We ran TASK on a C vacancy near the interface of SiO2 on 4H-SiC(11-20) (4H-SiC side of interface 2, depth 3.8 Å, site with 4 Si neighbors) (remark: one site in one model; a metastable level in HSE06; a nearby site is lower; a lower state of another sort isn't counted; the same calculation in HSE06 missed its lab check) and found that its +2/+1 trap level above the valence band edge of 4H-SiC is 1.18 eV.

We ran HISS on interstitial hydrogen near the 4H-SiC(0001)/Al<sub>2</sub>O<sub>3</sub> interface (2.5 Å into the 4H-SiC from interface 1, the Si face, (0001), of 4H-SiC against Al2O3, bonded to 1 C + 1 Si at charge +1, bonded to 3 Si at charge -1) (remark: one site in one model; a metastable level in HSE06; its depth differs with its charge; the same calculation in HSE06 missed its lab check) and found that its +1/0 trap level above the valence band edge of 4H-SiC is 3.22 eV.